Calculated properties

At the r²SCAN+rVV10 level, the 1T-TaS2–PtTe2 monolayer interface shows a work of adhesion W_adh for rigid separation of 0.328 J m⁻², a height of the monolayer above the substrate surface of 3.31 Å, a work function Φ of the contact of 5.21 eV and a vacuum level shift on adding the 2D layer of -0.445 eV.
According to r²SCAN, Na4AlSi7ON11 (space group P31) has a magnetic moment of 0.0 Bohr magnetons per atom.
According to r²SCAN+rVV10, C2/c Ta2O5(100) on top of C2/c Nb2O5(100) has a W_sep of 2.45 J m⁻², a minimum atom–atom distance between film and substrate of 2.10 Å and a potential step due to the interface dipole of 0.130 eV.
According to r²SCAN+rVV10, Fm-3m ErAs(100) on top of Fm-3m CaS(100), fit 2 (remark: this method failed a lab check: work of separation) has a W_sep of 0.459 J m⁻².
According to r²SCAN+rVV10, P6_3/mmc Pt2B(0001) on top of Fd-3m Si(100), fit 4 has a minimum atom–atom distance between film and substrate of 2.32 Å and a potential step due to the interface dipole of 0.630 eV.
According to r²SCAN+rVV10 with HSE06 band edges, the F-43m CdS(110)/Pnnm InS(010) heterojunction has a valence band offset ΔEv (positive if lower in InS) of -0.748 eV and a conduction band offset ΔEc (positive if lower in InS) of -0.526 eV.
According to r²SCAN, GaP(110) contacted by Sc has an interface energy E_int of -2.86 J m⁻².
At the r²SCAN+rVV10 level, Fm-3m CdF2(111) on top of Fd-3m Si(111) shows a minimum atom–atom distance between film and substrate of 1.68 Å.
At the r²SCAN level, Cd2SeTe(001) contacted by Ti5Si3 shows an interface energy E_int of 0.375 J m⁻².
According to r²SCAN+rVV10 with HSE06 band edges, a film of P-31m Ta2N(10-10) on R3m InGaZnO4(11-20) (remark: this method failed a lab check: a barrier's change between two metals on one substrate) has an electron barrier height of -0.245 eV and a hole barrier height of 3.23 eV.
According to r²SCAN+rVV10 with HSE06 band edges, R-3m Sb(0001) on Fm-3m NaCl(100) (remark: this method failed a lab check: a barrier's change between two metals on one substrate) has an electron barrier height of 3.67 eV and a hole barrier height of 3.02 eV.
At the r²SCAN+rVV10 level, P4_2/mnm MgF2(110) on top of P6_3/mmc BN(0001) shows a W_sep of 0.257 J m⁻², a minimum atom–atom distance between film and substrate of 2.69 Å and a potential step due to the interface dipole of -0.0950 eV.
According to r²SCAN+rVV10, Fm-3m Cu(100) on top of Fm-3m KF(100) has a minimum atom–atom distance between film and substrate of 2.70 Å and a potential step due to the interface dipole of 1.52 eV.
According to r²SCAN+rVV10, Fm-3m Ag(110) on top of P2_1/c Pt5Se4(001) has a W_sep of 1.46 J m⁻², a minimum atom–atom distance between film and substrate of 2.60 Å and a Φ(Ag) − Φ(Pt5Se4) of -1.19 eV.
According to r²SCAN+rVV10, P6_3/mmc NbSe2(0001) on top of I4/mmm PbF4(001) (remark: this method failed a lab check: work of separation) has a W_sep of 0.332 J m⁻².
According to r²SCAN+rVV10, Fm-3m Na2Se(111) on C2/c SnNb2O6(100) has a W_sep of 0.648 J m⁻², a minimum atom–atom distance between film and substrate of 2.27 Å and a potential step due to the interface dipole of -1.61 eV.